First-principles data

Oxygen at the nitrogen position (O(N)) (next to 3 Al and 1 In) in Al₃GaIn₂N₆ (Cm, No. 8) (1 in 18) was studied in r²SCAN+D4 (remark: doubtful: it includes the strain energy of another functional's geometry), where its substitution energy equals -1.18 eV.
Antimony at the tellurium position (Sb(Te)) (next to 1 Hf and 2 Ti) in TiHfSe₂Te₂ (Pm, No. 6) (1 in 8) was studied in SevenNet-0 (machine-learned potential) (remark: doubtful: it includes the strain energy of another functional's geometry), where its substitution energy equals 0.94 eV.
Bismuth at the selenium position (Bi(Se)) (site 3 of 3) in SnGeSSe₃ (P3m1, No. 156) (1 in 12) was studied in r²SCAN+rVV10 (remark: doubtful: it includes the strain energy of another functional's geometry), where its substitution energy equals 0.47 eV.
Antimony at the tellurium position (Sb(Te)) (site 2 of 2) in Ga₃InTe₂S₂ (P3m1, No. 156) (1 in 8) was studied in revPBE+D3(BJ) (remark: doubtful: it includes the strain energy of another functional's geometry), where its substitution energy equals 1.27 eV.
Within MACE-MPA-0 (machine-learned potential), nickel at the palladium position (Ni(Pd)) in PdIrGe (P4/nmm, No. 129) (1 in 8) is found to have a substitution energy of 0.63 eV.
Within r2SCAN, nitrogen at the carbon position (N(C)) (site 4 of 4) in Ta₆ZrC₇ (C2/m, No. 12) (1 in 21) (remark: doubtful: it includes the strain energy of another functional's geometry) is found to have a substitution energy of -1.36 eV.
Indium at the silicon position (In(Si)) (10-fold site) in CuPdSi₂Ge₂ (R3m, No. 160) (1 in 8) was studied in r2SCAN, where its substitution energy equals -0.49 eV.
Within r2SCAN, arsenic at the sulfur position (As(S)) (next to 1 Be and 3 Zn) in Zn₂BeMg₂S₅ (R3m, No. 160) (1 in 20) (remark: doubtful: it includes the strain energy of another functional's geometry) is found to have a substitution energy of 2.91 eV.
Within PET-OMat-S+D3(BJ) (machine-learned potential), bismuth at the sulfur position (Bi(S)) (next to 3 Ti) in SnTiS₄ (P-3m1, No. 164) (under -1.2% of biaxial strain in the (0001) plane, 1 in 16) is found to have a substitution energy of 2.27 eV.
Within r2SCAN, lead at the tantalum position (Pb(Ta)) in NbTaC₂ (P3m1, No. 156) (1 in 9) (remark: doubtful: it includes the strain energy of another functional's geometry) is found to have a substitution energy of 4.10 eV.
Within PBE, Se substituting for S in AuCu3OS (R3m) (1 in 4) is found to have a substitution energy of 0.46 eV.
Within PBEsol, zinc at the thallium position (Zn(Tl)) in InTlLa₂Li₄ (R-3m, No. 166) (1 in 4) is found to have a substitution energy of 1.44 eV.
Nitrogen at the carbon position (N(C)) (site 4 of 4) in Sn₂Si₃C₄Ge (Cm, No. 8) (1 in 12) was studied in r²SCAN+SOC (remark: doubtful: it includes the strain energy of another functional's geometry), where its substitution energy equals -0.21 eV.
Within LDA, Bi substituting for Si in ZnSiN2 (P3m1) (under +1.2% of biaxial strain in the (0001) plane (on the ordered crystal's own axes), 1 in 9) (remark: doubtful: it includes the strain energy of another functional's geometry) is found to have a substitution energy of 4.15 eV.
Within PET-OMAD-S (machine-learned potential), Pb substituting for In in corundum-type In2O3 (R-3c) (1 in 12) is found to have a substitution energy of 2.18 eV.
Within PBE, lithium at the nickel position (Li(Ni)) (site 1 of 2) in TiZrNi₂O₆ (R3, No. 146) (1 in 8) (remark: doubtful) is found to have a substitution energy of -2.11 eV.